| Crystal | Case | Method | Remark | Y···O separation of the attacked centre and the leaving atom [Å] | Distance between the attacked Y and the N of the molecule [Å] | Distance of the transferred hydrogen atom from the molecule's nitrogen atom [Å] | d(O_leaving–H_transferred) [Å] |
|---|---|---|---|---|---|---|---|
| vitreous Y₂O₃ | reaction Y-O + NH3 → Y-NH2 + H-O of one molecule with one Y-O bond, site: 2.21 Å Y–O bond (typical), attacked Y CN 6 (O), leaving O with 4 Y neighbours at 94°, 106° and 132° to the bond, end point of the reaction | r2SCAN+rVV10 | a learned potential made the glass; other bonds change too; the attacked bond doesn't fully break | 2.45 | 2.50 | 3.62 | 0.99 |